Simulation summary

the reaction cyclo[C(CHCH)CCHCHCHCH]* → cyclo[C(CCH)CCHCHCHCH]* + H* on Ru(10-15) was studied in r2SCAN+rVV10//rev-vdW-DF2 (remark: not checked against measurements), where its reaction energy (each species adsorbed separately) equals -0.43 eV.

CH4(ads) → CH3(ads) + H(ads) on the Mo(111) surface was studied in rev-vdW-DF2 (remark: not checked against measurements), where its reaction energy (each species adsorbed separately) equals -0.36 eV.

Within r2SCAN+rVV10//rev-vdW-DF2, COOH* dissociation into CO* and OH* on Ir(111) (remark: not checked against measurements) is found to have a reaction energy (each species adsorbed separately) of -0.30 eV.

the reaction Ti(N(CH3)2)3(Cp)* → Ti(CH3NCH2)(N(CH3)2)2(Cp)* + H* on Al-terminated Al3Ti(110) was studied in r2SCAN+rVV10//rev-vdW-DF2 (remark: this method puts whole depositions too far uphill; may include the slab's own magnetism), where its reaction energy (each species adsorbed separately) equals 0.28 eV.

Within r2SCAN on r2SCAN+rVV10 geometries, the reaction Si-O + HBr → Si-Br + H-O of one molecule with one Si-O bond in porous low-k organosilicate glass (SiCOH) with two methyl groups per three Si atoms (simulated as Si27C18O45H54) (at one 1.63 Å bond picked for a low product, with the attacked Si bonded to 3 O and 1 C, and the leaving O to 2 Si at an angle of 151° to the bond) (remark: the same calculation in r2SCAN+rVV10 missed its lab check on reaction energies; the glass is a bond-switching model) is found to have a reaction energy (from the free gas and the empty glass, negative if favourable) of -0.01 eV.

Within rev-vdW-DF2, the surface reaction cyclo[CH2CH2CH2CH2CH](ads) → cyclo[CH2CH2CH2CHCH](ads) + H(ads) on Co(0001) (remark: not checked against measurements) is found to have a reaction energy (each species adsorbed separately) of -0.40 eV.

Within HSE06-D3(BJ)//r2SCAN+rVV10, the reaction O-H* + (O)2AlCl* → (O)3Al* + HCl (later ligand exchange; following O-H* + AlCl3 → O-AlCl2* + HCl and then O-H* + O-AlCl2* → (O)2AlCl* + HCl; the grafted Al is bonded to two O and one OH of the surface) on hydroxylated α-Al2O3(0001) with 15.3 bridging OH/nm² (1.37 nm² cell) (remark: not checked against measurements) is found to have a reaction energy (to the separated products) of 2.08 eV.

the reaction Ni(CH2CHCH2)(Cp)* → Ni(cyclo[CCHCHCHCH])(CH2CHCH2)* + H* on Al/Ni-terminated NiAl(110) precovered with 12.8 Al per nm² (0.94 nm² cell) was studied in optB88-vdW//rev-vdW-DF2 (remark: this method puts whole depositions too far uphill; the surface itself rearranges; an adsorbed state may be short-lived), where its reaction energy (each species adsorbed separately) equals -1.24 eV.

The reaction Ru(tmm)(CO)3 → Ru(tmm)(CO)2* + CO (Ru(tmm)(CO)3 = tricarbonyl(trimethylenemethane)ruthenium) at a full inhibitor layer of trichloro(propyl)silane (bound by Si(nPr)Cl3 + H* → SiC3H7Cl2* + HCl; 2.6 per nm²), less one molecule per cell, on a-Si3N4 with 4.3 NH2/nm² and 4.3 NH/nm² (1.16 nm² cell) was studied in optB88-vdW//r2SCAN+rVV10 (remark: not checked against measurements; its edge-sharing tetrahedra may be unusually reactive; one patch of a glass that a learned potential made; the slab has a lower form), where its reaction energy (from the separated reactants to the adsorbed products) equals 1.14 eV and its reaction energy (from the separated reactants to the separated products) equals 1.32 eV.

Within r2SCAN+rVV10, the reaction O-H* + RuO4 → O-RuO3(OH)* on ZnO(0001) (wurtzite, hydroxylated, bridging OH 5.6/nm²) (1.08 nm² cell) (remark: not checked against measurements; other bonds change too; the polar slab has an unscreened field) is found to have a reaction energy (from the separated reactants to the adsorbed products, with the surface annealed) of -1.16 eV.

SiH3SiHSiH3* → SiH3SiH* + SiH3* on the Si-terminated C49-TiSi2(021) surface (a < c < b) was studied in rev-vdW-DF2 (remark: not checked against measurements), where its reaction energy (each species adsorbed separately) equals -0.70 eV.

Within RPBE//rev-vdW-DF2, the reaction SiI2* → SiI* + I* on Si-terminated tetragonal MoSi2(112) (remark: not checked against measurements; a pose with a barely broken bond is lower; the surface itself rearranges) is found to have a reaction energy (each species adsorbed separately) of -0.48 eV.

the reaction Ta((CH3)3CN)(N(CH3)2)2(NH3)* → Ta((CH3)3CN)(N(CH3)2)(NH3)* + N(CH3)2* on N-terminated ε-TaN(10-11) was studied in r2SCAN+rVV10//rev-vdW-DF2 (remark: this method puts whole depositions too far uphill), where its reaction energy (each species adsorbed separately) equals -1.01 eV.

Within RPBE//rev-vdW-DF2, the Pt(PF3)3* → Pt(PF3)2* + PF3* reaction on silicon-terminated PtSi(011) (axes b < a < c) (remark: this method puts whole depositions too far uphill) is found to have a reaction energy (each species adsorbed separately) of -0.21 eV.

the reaction Ti(N(CH3)2)2CpN* → Ti(N(CH3)2)2(Cp)* + N* on N/Ti-terminated TiN(100) was studied in r2SCAN+rVV10//rev-vdW-DF2 (remark: this method puts whole depositions too far uphill), where its reaction energy (each species adsorbed separately) equals 1.68 eV.

The reaction Mo(C6H6)2 → Mo(C6H6)* + C6H6 on silicon (100) surface, 2×1 dimer reconstruction, with one hydrogen atom on each dimer atom (1.18 nm² cell) was studied in HSE06-D3(BJ)//r2SCAN+rVV10 (remark: not checked against measurements; a structure isn't fully relaxed; other bonds change too), where its reaction energy (from the separated reactants to the adsorbed products) equals -0.14 eV and its reaction energy (from the separated reactants to the separated products) equals 0.33 eV.

The etch step (*O)2Si(CH3)2 + HF(g) + HF(g) → (*O)2SiF(CH3) + CH4(g) + HF(g) (HF replacing CH3, with a second HF as the proton's relay) on amorphous SiO2 with 4.1 × 10¹⁴ Si-CH3 groups/cm² (at the Si that starts bonded to O at 1.64, O at 1.65, C at 1.84 and C at 1.85 Å, whose 1.85 Å bond breaks, 1.45 nm² cell) was studied in rev-vdW-DF2//r2SCAN+rVV10 (remark: not checked against measurements; may include the release of crowding strain; one patch of a glass that a learned potential made; one site of one small amorphous model), where its reaction energy (from the separated reactants to the separated products) equals -1.52 eV and its reaction energy (from the separated reactants to the adsorbed products, before desorption) equals -2.03 eV.

PH2* → PH* + H* on Al/Rh-terminated RhAl(110) was studied in optB88-vdW//rev-vdW-DF2 (remark: not checked against measurements), where its reaction energy (each species adsorbed separately) equals 0.06 eV.

*SiH3SiH2 → *SiH3 + *SiH2 on the Si-terminated (111) facet of NiSi2 was studied in r2SCAN+rVV10//rev-vdW-DF2 (remark: not checked against measurements), where its reaction energy (each species adsorbed separately) equals -0.34 eV.

Within RPBE//rev-vdW-DF2, the loss of one CH3CH(CH2)CH3 ligand from Al(CH3CH(CH2)CH3)2Cl* to form Al(CH3CH(CH2)CH3)Cl* and CH3CH(CH2)CH3* on aluminum-terminated Al3Ta(110) (remark: this method puts whole depositions too far uphill; a pose with a barely broken bond is lower) is found to have a reaction energy (each species adsorbed separately) of -0.18 eV.

the reaction cyclo[CH(Si)CHCHCHCH]* → (Cp)* + Si* on Si-terminated TiSi(210) (axes b < c < a) was studied in RPBE//rev-vdW-DF2 (remark: not checked against measurements), where its reaction energy (each species adsorbed separately) equals -0.58 eV.

Within r2SCAN on r2SCAN+rVV10 geometries, the reaction Si-C + HCl → Si-Cl + H-C of one molecule with one Si-C bond in amorphous hydrogenated silicon carbonitride (a-SiCN:H) containing 39 at.% hydrogen (Si36N22C28H54 model) (at one 1.89 Å bond picked for a low transition state and for a low product, with the attacked Si bonded to 1 H, 1 N and 2 C, and the leaving C to 1 H and 3 Si at angles of 90°, 110° and 146° to the bond) (remark: the same calculation in r2SCAN+rVV10 missed its lab check on reaction energies; the glass is a bond-switching model) is found to have a reaction energy (from the free gas and the empty glass, negative if favourable) of -1.91 eV.

The reaction O-H* + HfCp2Cl2 → O-Hf(C5H5)2Cl* + HCl (HfCp2Cl2 = dichlorobis(cyclopentadienyl)hafnium) on a-WO3 surface (4.1 OH nm⁻²) representing the native oxide of tungsten (1.46 nm² cell) was studied in ωB97M-V//r2SCAN+rVV10 (remark: not checked against measurements; a structure isn't fully relaxed; one patch of a glass that a learned potential made), where its reaction energy (from the separated reactants to the adsorbed products) equals -0.79 eV, its reaction energy (from the separated reactants to the separated products) equals -0.36 eV and its desorption energy of the gaseous product equals 0.43 eV.

Within r2SCAN+rVV10//rev-vdW-DF2, the dissociation of MoO(NH3)Cl* into MoOCl* and NH3* on Mo/N-terminated β-Mo2N(001) (remark: this method puts whole depositions too far uphill; the program warned about an electronic state) is found to have a reaction energy (each species adsorbed separately) of -0.16 eV.

The reaction EtSH → SH* + C2H5* (EtSH = ethanethiol) on pristine Cu(111) (0.88 nm² cell) was studied in r2SCAN+rVV10 (remark: not checked against measurements), where its reaction energy (from the separated reactants to the adsorbed products) equals -1.15 eV.

Within r2SCAN+rVV10, the reaction O-H* + Ru(EtCp)2 → O-Ru(EtCp)* + EtCpH (Ru(EtCp)2 = bis(ethylcyclopentadienyl)ruthenium) on w-CoO(0001) with a bridging OH density of 5.7 × 10¹⁴ cm⁻² (Co native oxide model) (1.40 nm² cell) (remark: not checked against measurements) is found to have a reaction energy (from the separated reactants to the adsorbed products) of 0.15 eV, a reaction energy (from the separated reactants to the separated products) of 1.14 eV and a desorption energy of the gaseous product of 0.99 eV.

The reaction SnH3* + H* → SnH2* + H2(g) (elimination from an adsorbed fragment; the group's H leaves with the other site's H) at the two atoms of one dimer (Ge-SnH3 and Ge-H) on otherwise H-passivated Si(001)-(2 × 1) surface (2.36 nm² cell) was studied in HSE06-D3(BJ)//r2SCAN+rVV10 (remark: not checked against measurements; the path's product lies well above the lowest), where its reaction energy (to the separated products) equals 1.78 eV, its reaction energy (to the adsorbed products, before desorption) equals 1.65 eV and its desorption energy of the gaseous product equals 0.13 eV.

the reaction cyclo[CH(SiH2)CHCHCHCH]* → (Cp)* + SiH2* on Si-terminated ZrSi2(021) (axes c < a < b) was studied in optB88-vdW//rev-vdW-DF2 (remark: not checked against measurements), where its reaction energy (each species adsorbed separately) equals -0.24 eV.

Within rev-vdW-DF2, the elementary step Al(N(CH3)2)(Cp)* → Al(N(CH3)2)* + (Cp)* on the mixed Al/Sc termination of Al3Sc(111) (remark: this method puts whole depositions too far uphill) is found to have a reaction energy (each species adsorbed separately) of -0.34 eV.

H2O* → OH* + H* on the Al-terminated RuAl(100) surface was studied in r2SCAN+rVV10//rev-vdW-DF2 (remark: not checked against measurements), where its reaction energy (each species adsorbed separately) equals -0.75 eV.

The etch step *NbCl2 + *Cl → NbCl3(g) (the Nb is an adatom, and takes Cl from the terrace) on Nb(110) with a terrace Cl density of 4.9 per nm² (1.23 nm² cell) was studied in r2SCAN+rVV10 (remark: not checked against measurements; the open-shell product is less sure), where its reaction energy (to the separated products) equals 5.29 eV and its desorption energy of the gaseous product equals 5.14 eV.

Within optB88-vdW//r2SCAN+rVV10, the reaction Hf(OiPr)4 → Hf(OiPr)3* + OiPr* (Hf(OiPr)4 = tetraisopropoxohafnium) at a full inhibitor layer of butanethiol (bound by BuSH → C4H9* + S* + ½ H2; 2.7 per nm²), less one molecule per cell, on pristine W(110) (1.48 nm² cell) (remark: not checked against measurements; the inhibitors move aside, over an unknown barrier) is found to have a reaction energy (from the separated reactants to the adsorbed products) of -1.56 eV.